First-principles data

1. CaIrAs (Cmcm): r2SCAN interband ε2 (3 eV) 8.5, interband ε2 (5 eV) 8.5
2. Ce3Ni2Ga2 (Pbcm): r2SCAN magnetisation 0.24 T, spin polarisation at Fermi level 49 %